Calculated properties

Mo self-diffusion (bulk)
functional: DFT (PBEsol)
remark: the same calculation in r2SCAN missed its lab check
E$_{f}$(V_Mo): 2.98 eV
self-interstitial formation energy E$_{f}$^SIA of Mo: 7.82 eV